Computed values

the reaction Al(CH3)2Cl* → Al(CH3)Cl* + CH3* on Al-terminated θ-CuAl2(001) precovered with 2.2 Me-amd per nm², 1.83 nm² cell, Me-amd: N,N'-dimethylacetamidinate by rev-vdW-DF2 (remark: this method missed its lab check on clean surfaces' barriers; the layer has a lower arrangement that the search missed; the barrier may be too high, as the path starts above the reactants' lowest state; counts from the reactant's rearranged layer; the top may be too high, as its layer is in a higher form than the reactant's) => apparent activation energy relative to the gas-phase reactant -0.50 eV
surface dissociation step H₂(ad) → 2 H(ad) on iridium(211) with a pre-existing oxygen coverage of 9.1 atoms per nm², 1.09 nm² cell by optB88-vdW//rev-vdW-DF2 (remark: the same calculation in rev-vdW-DF2 missed its lab check on clean surfaces' barriers; the layer has a lower arrangement that the search missed; the search may have missed a lower arrangement of the layer; the saddle is mainly another motion than the bond's breaking) => apparent activation energy relative to the gas-phase reactant 0.05 eV
SiH₂Cl₂(ads) → SiHCl₂(ads) + H(ads) on Mo₃Si(110) (Si termination, O precoverage 17.0 nm⁻²), 1.35 nm² cell by optB88-vdW//rev-vdW-DF2 (remark: the same calculation in rev-vdW-DF2 missed its lab check on clean surfaces' barriers; the layer has a lower arrangement that the search missed; the barrier may be too high, as the path starts above the reactants' lowest state; the surface itself rearranges; counts from the reactant's rearranged layer; the top may be too high, as its layer is in a higher form than the reactant's; the search may have missed a lower arrangement of the layer; may include a further rebuilding of the surface) => apparent activation energy relative to the gas-phase reactant 5.92 eV
HCOOH* → HCOO* + H* on Mo(110) already carrying 4.5 × 10¹⁴ N(CH₃)₂/cm², 1.12 nm² cell by optB88-vdW//rev-vdW-DF2 (remark: the same calculation in rev-vdW-DF2 missed its lab check on clean surfaces' barriers; the barrier may be too high, as the path starts above the reactants' lowest state; the layer rearranges into a higher form than its reference, and a lower one may exist; any barrier to entering the layer is left out) => apparent activation energy relative to the gas-phase reactant -0.64 eV
reaction Rh(CH2CHCHCH2)(Cp)* → Rh(CH2CHCHCH)(Cp)* + H* on Rh(111) precovered with 10.2 O per nm², 1.57 nm² cell by optB88-vdW//rev-vdW-DF2 (remark: the same calculation in rev-vdW-DF2 missed its lab check on clean surfaces' barriers; any barrier to entering the layer is left out) => apparent activation energy relative to the gas-phase reactant -0.21 eV
reaction Mo((CH3)3CN)2(N(CH3)2)2* → Mo((CH3)3CN)2(CH3NCH2)(N(CH3)2)* + H* on Si-terminated tetragonal MoSi2(112) precovered with 3.6 I per nm², 1.65 nm² cell by rev-vdW-DF2 (remark: this method missed its lab check on clean surfaces' barriers; any barrier to entering the layer is left out) => apparent activation energy relative to the gas-phase reactant -0.98 eV
SiHCl₃(ad) → SiHCl₂(ad) + Cl(ad) on Co/Si-terminated CoSi(100) precovered with 20.5 × 10¹⁴ Co atoms/cm², 1.17 nm² cell by rev-vdW-DF2 (remark: this method missed its lab check on clean surfaces' barriers; further bonds break past the saddle) => apparent activation energy relative to the gas-phase reactant -0.46 eV
HCOOH* → CHOH* + O* on EtCp-precovered Ru(10-15) (1.8 EtCp/nm²), 1.69 nm² cell by RPBE//rev-vdW-DF2 (remark: any barrier to entering the layer is left out) => apparent activation energy relative to the gas-phase reactant 0.64 eV
reaction Ti(N(CH3)2)2Cl2* → Ti(CH3NCH2)(N(CH3)2)Cl2* + H* on Al-terminated γ-TiAl(110) precovered with 7.3 Cl per nm², 1.37 nm² cell by RPBE//rev-vdW-DF2 (remark: the layer has a lower arrangement that the search missed; the barrier may be too high, as the path starts above the reactants' lowest state; the surface itself rearranges; counts from the reactant's rearranged layer; the top may be too high, as its layer is in a higher form than the reactant's; the search may have missed a lower arrangement of the layer; may include a further rebuilding of the surface; the layer is metastable; the barrier may be too low, as DFT didn't follow the whole path; any barrier to entering the layer is left out) => apparent activation energy relative to the gas-phase reactant 2.95 eV
decomposition of SiH₃Cl* to SiH₂Cl* + H* over Ni/Si-terminated NiSi(111) in the presence of preadsorbed atomic chlorine (6.9 atoms/nm²), 1.16 nm² cell by optB88-vdW//rev-vdW-DF2 (remark: the same calculation in rev-vdW-DF2 missed its lab check on clean surfaces' barriers; any barrier to entering the layer is left out) => apparent activation energy relative to the gas-phase reactant 0.32 eV
bond scission in Al(CH₃)₂Cl* to give Al(CH₃)Cl* and CH₃* on Al-terminated Al₃Ti(110) with a pre-existing I adlayer of 6.4 atoms per nm², 1.4 nm² cell by RPBE//rev-vdW-DF2 (remark: the layer has a lower arrangement that the search missed; the barrier may be too high, as the path starts above the reactants' lowest state; the surface itself rearranges; counts from the reactant's rearranged layer; the top may be too high, as its layer is in a higher form than the reactant's; DFT didn't follow the whole path) => apparent activation energy relative to the gas-phase reactant 3.21 eV
reaction Ni(EtCp)2* → Ni(cyclo[C(CHCH3)CHCHCHCH])(EtCp)* + H* on Al/Ni-terminated NiAl(110) precovered with 1.8 CH3CH(CH2)CH3 per nm², 1.64 nm² cell by r2SCAN+rVV10//rev-vdW-DF2 (remark: the same calculation in rev-vdW-DF2 missed its lab check on clean surfaces' barriers; any barrier to entering the layer is left out) => apparent activation energy relative to the gas-phase reactant 0.12 eV
decomposition of surface-bound SiH₂Cl₂ to surface-bound SiHCl₂ and H on Si-terminated IrSi(011) (b < a < c) bearing an F precoverage of 5.1 per nm², 1.57 nm² cell by rev-vdW-DF2 (remark: this method missed its lab check on clean surfaces' barriers; any barrier to entering the layer is left out) => apparent activation energy relative to the gas-phase reactant -0.50 eV
the reaction SiCl4* → SiCl3* + Cl* on Si-terminated tetragonal WSi2(112) precovered with 7.2 N per nm², 1.24 nm² cell by optB88-vdW//rev-vdW-DF2 (remark: the same calculation in rev-vdW-DF2 missed its lab check on clean surfaces' barriers; the barrier may be too high, as the path starts above the reactants' lowest state; the saddle has no imaginary mode on a rigid slab; the surface itself rearranges; the layer rearranges into a higher form than its reference, and a lower one may exist) => apparent activation energy relative to the gas-phase reactant 0.62 eV
reaction Ni(CH2CHCH2)(Cp)* → Ni(CH2CCH2)(Cp)* + H* on Si-terminated NiSi2(111) precovered with 5.2 CH3 per nm², 1.15 nm² cell by RPBE//rev-vdW-DF2 (remark: DFT didn't follow the whole path) => apparent activation energy relative to the gas-phase reactant 3.36 eV
decomposition of surface-bound SiHCl₃ to surface-bound SiHCl₂ and Cl on Si-terminated CoSi₂(111) bearing an Cl precoverage of 9.0 per nm², 1.12 nm² cell by rev-vdW-DF2 (remark: this method missed its lab check on clean surfaces' barriers; the barrier may be too high, as the path starts above the reactants' lowest state; the saddle has no imaginary mode on a rigid slab; may include a further rebuilding of the surface; the saddle is mainly another motion than the bond's breaking) => apparent activation energy relative to the gas-phase reactant 3.27 eV, transition-state destabilization relative to the clean surface, both energies referenced to the gas (positive = less stable) 2.64 eV
SiBr₃I(ads) → SiBr₂I(ads) + Br(ads) on Si-terminated Mo₅Si₃(110) by RPBE//rev-vdW-DF2 (remark: DFT didn't follow the whole path) => apparent activation energy relative to the gas-phase reactant 0.53 eV
cleavage of SiH₄* into SiH₃* and H* on CsCl-structured RuSi(110) with Ru/Si termination and 8.2 preadsorbed Cl per nm², 0.97 nm² cell by optB88-vdW//rev-vdW-DF2 (remark: the same calculation in rev-vdW-DF2 missed its lab check on clean surfaces' barriers; the layer has a lower arrangement that the search missed; the surface itself rearranges; the layer rearranges into a higher form than its reference, and a lower one may exist; the search may have missed a lower arrangement of the layer; any barrier to entering the layer is left out) => apparent activation energy relative to the gas-phase reactant -0.39 eV
the reaction Ru(Me-amd)2(CO)2* → Ru(Me-amd)2(CO)* + CO* on Al-terminated RuAl(100) precovered with 22.3 Ru per nm², 1.61 nm² cell, Me-amd: N,N'-dimethylacetamidinate by optB88-vdW//rev-vdW-DF2 (remark: the same calculation in rev-vdW-DF2 missed its lab check on clean surfaces' barriers; the program warned about an electronic state; the search may have missed a lower arrangement of the layer) => apparent activation energy relative to the gas-phase reactant -6.25 eV
reaction AlH3(N(CH3)3)* → AlH3* + N(CH3)3* on Al/Ir-terminated IrAl(110) precovered with 2.9 PF3 per nm², 1.02 nm² cell by optB88-vdW//rev-vdW-DF2 (remark: the same calculation in rev-vdW-DF2 missed its lab check on clean surfaces' barriers; only an estimate, as no saddle converged) => apparent activation energy relative to the gas-phase reactant -2.30 eV, transition-state destabilization relative to the clean surface, both energies referenced to the gas (positive = less stable) 0.31 eV